MoF6 adsorbed on Si-terminated Mo3Si(110) precovered with 17.7 Mo per nm², 1.35 nm² cell by rev-vdW-DF2 (remark: this method missed its lab check on clean surfaces; it may split as it lands) → adsorption energy (negative if bound) -5.56 eV
iodine adatom on C2H5-precovered ruthenium (0001) (5.9 × 10¹⁴ C2H5 per cm²), A = 1.02 nm² by optB88-vdW//rev-vdW-DF2 (remark: the same calculation in rev-vdW-DF2 missed its lab check on clean surfaces) → adsorption energy (negative if bound) -2.89 eV, change in adsorption energy from the clean surface (positive if weaker) 0.72 eV